First-principles data

SbSAt in #62; r2SCAN+rVV10; 5s-projected electron count per Sb site in the occupied bands 1.9; barycentre of the filled part of the Sb 5s band referenced to the valence band edge E$_v$ -8.14 eV; 5p-projected electron count per Sb site in the occupied bands 2.4; 3p-projected electron count per S site in the occupied bands 4.5; barycentre of the filled part of the S 3p band referenced to the valence band edge E$_v$ -2.77 eV; 6p-projected electron count per At site in the occupied bands 5.2